Simulation summary

r2SCAN-D4/SMD//B3LYP-D4 with no outer waters gives the aqueous equilibrium [Mg(H2O)6]²⁺ + NH3 ⇌ [Mg(NH3)(H2O)5]²⁺ + H2O (remark: the same calculation in ωB97M-V/SMD missed its lab check; the method's mean absolute error on like measurements is 8.8 log units) a log10 of the stability constant at 25 °C of 1.8.
LAK predicts that Zr5Sn3C in No. 193 (r2SCAN structure) has a v_F (Fermi-surface average) of 3.15 ×10⁵ m/s.
r2SCAN ΔSCF on r2SCAN+rVV10 geometries gives a Cl atom (in Cl3Si; bonded to Si, and to Al of the surface) of reacted SiCl4 (split into Cl3Si (on Al and N) and Cl (on Al)) on clean AlN(10-10) slab (coverage 1.08 per nm²) (remark: its lab check passed, but had no case like this; other products may be lower) an E_B(Cl 2p3/2) (adsorbate-free surface E_vac = 0, calibrated to one experimental line) of 205.49 eV.
ωB97M-V//ωB97X-D3(BJ) gives the RhH + Cl⁺ dissociation channel of the isolated, rearranged RhHCl⁺ ion (remark: not checked against measurements) a dissociation energy D_0 of 8.33 eV.
PBE0-D3(BJ)//ωB97X-D3(BJ) predicts that the gas-phase dissociative ionization e⁻ + SiCpH2 → SiCpH⁺ + H + 2 e⁻ (remark: not checked against measurements) has a 0 K thermochemical limit for the reaction of 9.45 eV.
DFT-HSE06 gives V_O with added F near the a-Al2O3/a-InGaZn4O7 interface (0.7 Å into the amorphous Al2O3 from interface 1) (remark: one site in one model; shallow levels aren't counted) a stable charge q between the valence and conduction band edges of a-InGaZn4O7 of 1 e.
HISS predicts that interstitial H near the a-Al2O3/a-In3GaZn2O8 interface (2.1 Å into the amorphous In3GaZn2O8 from interface 1, bonded to 1 O at charge +1, bonded to 1 In + 1 Zn at charge -1, Fermi level at the VBM of amorphous In3GaZn2O8, against H2 molecules) (remark: one site in one model; not checked against measurements) has a defect formation energy E_f for q = -1 of 3.98 eV.
r2SCAN on HSE06 geometries gives an As-on-Ga antisite defect (As_Ga) in zinc-blende GaAs in No. 216 (charge +1, spin 1/2, about Td symmetry, nucleus: Ga with 4 As at 2.45 to 2.46 Å, 4.7 Å from the atom with the most spin, mean of 6 alike) (remark: the isotropic part lacks core polarization; in a test radical the isotropic part was over 25% off the all-electron value) an isotropic hf interaction constant a of ⁶⁹Ga of 1.88 MHz and a b(⁶⁹Ga) (axial hf term, A∥ = a + 2b) of 0.09 MHz.
HSE06//r2SCAN+rVV10 predicts that hydroxylated monoclinic ZrO2(-111), with 4.5 bridging OH per nm², after replacing 3.0 OH per nm² by Cl (1.33 nm² cell) has a vacuum-referenced VBM of the slab's upper half of -7.83 eV and a LUMO level of the upper half of the slab relative to vacuum of -2.81 eV.
r2SCAN+rVV10 gives Pt_6 on TiN(111):NH, with NH in all sites of the next N layer (lowest heaped or upright form) (remark: an idealized termination) a closest Pt···Pt contact within the cluster of 2.49 Å, a d_min to surface N of 2.15 Å, a Σq_Bader over the cluster atoms of 0.10 e, a net Hirshfeld spin moment of the cluster of 1.0 μ_B and an energy to detach the cluster from the support with its shape held frozen (positive if bound) of 5.80 eV.
r2SCAN-D4/SMD//B3LYP-D4 gives Si-O bond breaking by acid hydrolysis (H3O⁺, aqueous) in the Si(OH)F2-OSi(OH)3 cluster model of SiO2 (3 further explicit waters, etchant at 1 mol/L, associative path) (remark: this method missed its lab check; probably too high, as the hydronium must stay beside the bond) a relative free energy ΔG of the adduct INT3 at 25 °C with the separated reactants as reference of 53.6 kJ/mol, a ΔG_TS4 relative to the sum of the isolated reactants (Si-O scission, T = 25 °C) of 64.8 kJ/mol and a ΔG of the product complex vs. separated reactants (25 °C) of 36.4 kJ/mol.
PBE0-D3(BJ) on r2SCAN+rVV10 geometries predicts that one NO molecule in hydrogenated amorphous silicon nitride (SiN:H) with 20% H (modelled as Si44N62H26) (remark: not checked against measurements; the glass is a bond-switching model; the search can miss sites where the gas takes an electron or reacts; in some cells a lower site may be missing) has an E(host + gas) − E(host) − E(free gas) at the most stable site (median of 5 cells) of -0.05 eV.
transition-state theory on HSE06-D3(BJ)//r2SCAN+rVV10 gives the etch step (*Si)GeF3 + HF(g) → *SiH + GeF4(g) (HF breaking the last Ge-Si back bond; once the site has reacted with 2 F2; Ge in place of the reacting Si atom) on silicon (100)-(2×1) with a single fluorine on each dimer atom (1.18 nm² cell) (remark: r2SCAN+rVV10 missed its lab check on barriers) a lg(r/s⁻¹) per free surface site at 25 °C, starting from the gas at a pressure of 1 Torr of -28.7, a lg(r/s⁻¹) per free surface site at 250 °C, starting from the gas at a pressure of 1 Torr of -15.2, a lg(r/s⁻¹) per free surface site at 600 °C, starting from the gas at a pressure of 1 Torr of -7.9, a log10 of the rate constant (s⁻¹) from the adsorbed state at 25 °C of -22.8 and a log10 of the rate constant (s⁻¹) from the adsorbed state at 250 °C of -7.6.
DFT-r2SCAN gives a complex of a Li-on-Zn substitution and an interstitial H atom (Li_Zn–H_i) in InGaZnO4 in No. 10 (Ga and Zn ordered in rows, charge 0, C1 symmetry, atom: the defect's H, with 1 O and 1 Li as neighbours) an Einstein wavenumber ν̃_E in the stiffest direction with the remaining atoms held fixed of 2941 1/cm, a ν̃_E (intermediate-stiffness axis, all other atoms fixed) of 1195 1/cm and an Einstein-oscillator wavenumber ν̃_E for one atom vibrating along its axis of smallest force constant in an otherwise rigid lattice of 1015 1/cm.
DFT-r2SCAN predicts that substitutional Rh (Rh_Ir) in Ir in No. 225 has an Ω_rel (supercell size: 216 sites) of -0.5 Å3, a nearest defect atom–Ir distance of 2.72 Å and a Bader charge of the Rh defect atom of 0.13 e.
DFT-r2SCAN gives the 13 non-hydroxyl O atoms (those within 4 Å of the defect) at interstitial H (charge +1; as a hydroxyl; nearest metals Zn at 2.4 Å, In at 2.5 Å, Zn at 2.6 Å, In at 2.7 Å and Zn at 2.7 Å) in amorphous In-Zn-O with In:Zn = 1:1 (remark: not checked against measurements; a learned potential made the glass; includes a lasting rearrangement of the glass; without the cell's charged background, about 0.2 eV higher per unit of positive charge) an initial-state ⟨E_B(defect) − E_B(no defect)⟩ for the O 1s level of the same atoms of 0.04 eV.